| crystal | space group | system | method | result |
|---|---|---|---|---|
| MgBi2TiO6 | R3 | +1.6% biaxial strain in the (0001) plane, other dimensions held | DFT (LDA) | mean NN distance 2.032 Å; minimum distance from O to its nearest neighbors 1.889 Å; longest O bond length in the first coordination shell 2.414 Å |
| β-NaS | - | +1% biaxial strain parallel to (0001), zero out-of-plane strain | DFT-PBEsol | mean NN distance 2.524 Å; minimum distance from Na to its nearest neighbors 2.813 Å; longest Na bond length in the first coordination shell 2.966 Å |
| YAlO3 | Pm-3m | on the lattice of LaAlO3 | DFT-PBE | mean NN distance 2.064 Å; mean distance d_avg of the 12 nearest atoms from the Y site 2.696 Å |
| PbSnO3 | Pm-3m | on the lattice of BaSnO3 | DFT-PBE | mean NN distance 2.268 Å; mean distance d_avg of the 12 nearest atoms from the Pb site 2.962 Å |